First-principles data

α-Al2O3 (space group R-3c), Cl on O's site next to Ge on Al's site, charge +1, spin 1/2, about C1 symmetry, nucleus: Al with 5 O at 1.77 to 2.02 Å and 1 Cl at 2.12 Å, 4.07 Å from the atom with the most spin by DD-PBE0 on HSE06 geometries (remark: this charge is never the stable one) -> aluminum-27 nuclear quadrupole coupling eQV_zz/h -5.37 MHz, local spin population from Voronoi analysis 0.004 electrons
aluminum nitride (AlN), complex of substitutional Li on the Al site and substitutional Ge on the Al site, charge +1, spin 1, about C1 symmetry, nucleus: Al with 4 N at 1.87 to 1.89 Å, 1.89 Å from the atom with the most spin, mean of 2 alike by r²SCAN on HSE06 geometries (remark: the ground state is unsure) -> aluminum-27 nuclear quadrupole coupling eQV_zz/h 3.84 MHz, local spin population from Voronoi analysis -0.003 electrons